DFT results

Crystal; Symmetry; Theory; Result
AlGa₂S₄; P-3m1; r2SCAN+rVV10; "mass per unit volume 3.42 g/cm3; E_hull (compound itself excluded from the hull) 20 meV per atom; E_coh per atom 4.10 eV/atom"
Hf₂MnCdO₇; Cmcm; r2SCAN; "mass per unit volume 8.66 g/cm3; E_hull (compound itself excluded from the hull) 18 meV per atom; E_coh per atom 6.22 eV/atom"
Mg₂₂ScY₃Ca₃; R3m; r2SCAN; "mass per unit volume 2.14 g/cm3; E_hull (compound itself excluded from the hull) 34 meV per atom; E_coh per atom 2.13 eV/atom; total DOS at the Fermi energy 0.73 per eV per atom"
Ca₂O₄H₂; C2/m; r2SCAN; "mass per unit volume 2.62 g/cm3; E_coh per atom 4.58 eV/atom"
SnHf₇O; P3m1; r2SCAN; "mass per unit volume 12.93 g/cm3; E_hull (compound itself excluded from the hull) 87 meV per atom; E_coh per atom 6.34 eV/atom; total DOS at the Fermi energy 0.69 per eV per atom"
TiNi₂Li₃O₆; C2; r2SCAN+U; "mass per unit volume 4.44 g/cm3; E_hull (compound itself excluded from the hull) 25 meV per atom"
WBaS₄; I4₁/a; r2SCAN+rVV10; "mass per unit volume 4.42 g/cm3; E_hull (compound itself excluded from the hull) 102 meV per atom; E_coh per atom 5.03 eV/atom"
PdZr₁₂C₈Sb₈; R-3m; r2SCAN; "mass per unit volume 6.86 g/cm3; E_hull (compound itself excluded from the hull) 57 meV per atom; E_coh per atom 6.09 eV/atom; total DOS at the Fermi energy 0.26 per eV per atom"